When interstitial O at the Σ11 (113)[1-10] symmetric tilt grain boundary in L12 Al3Sc (0.9 solute atoms per nm²) is calculated with PBEsol (remark: not checked against measurements), the segregation energy from the same sort of site in bulk Al3Sc (negative if bound) (most stable site) is -1.04 eV.